OH/H-terminated Si0.5Ge0.5(100) (OH on Si and H on Ge of each dimer, alternating sides along the row), surface Si atom (bonded to O and 2 Ge, and to O of the adsorbate; 1.2 Å below the adsorbate-free surface's top heavy atom) beside adsorbed atomic O, coverage 0.82 per nm² / r2SCAN+rVV10 (remark: one random arrangement of the alloy; a bond of the surface opens) / bond length Si-O 1.64 Å / shortest bond length Si-Ge 2.37 Å / longest bond length Si-Ge 2.44 Å / bond length Si-O (to the adsorbate) 1.63 Å
argutite (germanium dioxide), vacancy–silicon complex (V_O–Si_Ge), charge 0, C2v symmetry / r2SCAN meta-GGA / bond length Si-O (the shortest at the defect) 1.673 Å / net spin moment 0 μB